[PBEsol] Rh2PtIn (P4/mmm): direction-averaged ρλ = 8.448 10⁻¹⁶ Ω m², bulk resistivity × MFP, basal plane = 8.640 10⁻¹⁶ Ω m², (ρλ)_c = 8.090 10⁻¹⁶ Ω m², ν_VRH = 0.335, aggregate compressional wave velocity V_P = 4.886 km s⁻¹, speed of sound (shear waves, polycrystal) = 2.436 km s⁻¹
[PBEsol] MgHfGa2 (P4/mmm): direction-averaged ρλ = 12.82 10⁻¹⁶ Ω m², bulk resistivity × MFP, basal plane = 12.96 10⁻¹⁶ Ω m², (ρλ)_c = 12.57 10⁻¹⁶ Ω m², ν_VRH = 0.233, aggregate compressional wave velocity V_P = 4.617 km s⁻¹, speed of sound (shear waves, polycrystal) = 2.723 km s⁻¹
[PBEsol] Sc2SbTe (P4/mmm): direction-averaged ρλ = 17.02 10⁻¹⁶ Ω m², bulk resistivity × MFP, basal plane = 16.96 10⁻¹⁶ Ω m², (ρλ)_c = 17.13 10⁻¹⁶ Ω m², ν_VRH = 0.267, aggregate compressional wave velocity V_P = 4.657 km s⁻¹, speed of sound (shear waves, polycrystal) = 2.627 km s⁻¹
[PBEsol] SnCuGe (F-43m): direction-averaged ρλ = 7.676 10⁻¹⁶ Ω m², ν_VRH = 0.464
[PBEsol] Ta2AuAl (P4/mmm): direction-averaged ρλ = 12.38 10⁻¹⁶ Ω m², bulk resistivity × MFP, basal plane = 9.160 10⁻¹⁶ Ω m², (ρλ)_c = 41.53 10⁻¹⁶ Ω m², ν_VRH = 0.319, aggregate compressional wave velocity V_P = 4.478 km s⁻¹, speed of sound (shear waves, polycrystal) = 2.308 km s⁻¹
[PBEsol] HfZrAg (I4mm): direction-averaged ρλ = 17.56 10⁻¹⁶ Ω m², bulk resistivity × MFP, basal plane = 19.15 10⁻¹⁶ Ω m², (ρλ)_c = 15.05 10⁻¹⁶ Ω m², ν_VRH = 0.317, aggregate compressional wave velocity V_P = 4.229 km s⁻¹, speed of sound (shear waves, polycrystal) = 2.188 km s⁻¹
[PBEsol] Au2CuIn (I4/mmm): direction-averaged ρλ = 8.235 10⁻¹⁶ Ω m², bulk resistivity × MFP, basal plane = 8.415 10⁻¹⁶ Ω m², (ρλ)_c = 7.897 10⁻¹⁶ Ω m², ν_VRH = 0.433, aggregate compressional wave velocity V_P = 3.385 km s⁻¹, speed of sound (shear waves, polycrystal) = 1.161 km s⁻¹
[PBEsol] RuPt2Li (P4/mmm): direction-averaged ρλ = 6.805 10⁻¹⁶ Ω m², bulk resistivity × MFP, basal plane = 5.270 10⁻¹⁶ Ω m², (ρλ)_c = 16.31 10⁻¹⁶ Ω m², ν_VRH = 0.224, aggregate compressional wave velocity V_P = 4.228 km s⁻¹, speed of sound (shear waves, polycrystal) = 2.522 km s⁻¹
[PBEsol] PdAgCu (P3m1): direction-averaged ρλ = 8.926 10⁻¹⁶ Ω m², bulk resistivity × MFP, basal plane = 7.993 10⁻¹⁶ Ω m², (ρλ)_c = 11.64 10⁻¹⁶ Ω m², ν_VRH = 0.347, aggregate compressional wave velocity V_P = 4.640 km s⁻¹, speed of sound (shear waves, polycrystal) = 2.247 km s⁻¹
[r2SCAN] TiAuZn (P4mm): direction-averaged ρλ = 11.17 10⁻¹⁶ Ω m², bulk resistivity × MFP, basal plane = 9.613 10⁻¹⁶ Ω m², (ρλ)_c = 16.52 10⁻¹⁶ Ω m²
[PBEsol] TaRuCoMg (F-43m), at the lattice parameters of TaRuCoZn (remark: doubtful): direction-averaged ρλ = 44.54 10⁻¹⁶ Ω m²
[PBEsol] Sr3In (P4/mmm): direction-averaged ρλ = 22.14 10⁻¹⁶ Ω m², bulk resistivity × MFP, basal plane = 23.07 10⁻¹⁶ Ω m², (ρλ)_c = 20.48 10⁻¹⁶ Ω m², ν_VRH = 0.257, aggregate compressional wave velocity V_P = 2.937 km s⁻¹, speed of sound (shear waves, polycrystal) = 1.679 km s⁻¹